## tetragonal AlGa2In3P6 in P-4m2
HSE06 results
computed band gap Eg: 2.05 eV

## monoclinic ordered Bi2S2.5Te0.5 in C2/m
TM results
remark: doubtful
reciprocal of the direction-averaged inverse hole effective mass: 0.332 m_0

## LiSrP in P-6m2, -1.2% biaxial strain in the (11-20) plane
HSE06 results
remark: without LO-TO splitting
highest optical phonon frequency at Γ: 443 cm-1

## trigonal Cd2CuPt3 in P-3m1
PBEsol results
lowest optical-branch frequency at the BZ center (negative for an imaginary mode): 37.01 cm-1
basal-plane resistivity due to electron-phonon scattering at 300 K: 6.553 μΩ-cm
phonon-limited resistivity along the c axis at 300 K: 6.910 μΩ-cm
electron-phonon coupling strength λ: 0.243
electronic mean free path at T = 300 K: 14.33 nm

## monoclinic GeInSb in Cm
PBEsol results
remark: without LO-TO splitting
highest optical phonon frequency at Γ: 109 cm-1

## trigonal Mg3S5SeZn3 in P3m1
PBEsol results
elastic Debye temperature θD: 317.8 K

## TaIr5 in C2/m
PBEsol results
formation energy per atom: -0.35 eV/atom

## orthorhombic Pd3PtSi4Ti2Zr2 in Fmm2
r2SCAN results
reciprocal of the direction-averaged inverse hole effective mass: 0.665 m_0
maximum zone-centre vibrational frequency of the computational cell: 341.1 cm-1
alloy formation enthalpy from the P-4m2 parent compounds ZrTiPt2Si2 and ZrTiPd2Si2: 0.693 meV atom⁻¹

## cubic Ba2IrNiO6 in Fm-3m
rMGGAC results
highest spin moment of any atom: 1.788 Bohr magnetons

## AuGeAs2 in C2/m, at 5 GPa
BLYP results
V/N: 21.2 Å³ per atom

## rhombohedral ordered In0.6Ga0.4As0.8Sb0.2 in R3m
MACE-MPA-0 (machine-learned potential) results
lowest optical-branch frequency at the BZ center (negative for an imaginary mode): 27.38 cm-1

## tetragonal AgAlS4Si in I-4
LDA results
formation energy per atom: -0.81 eV/atom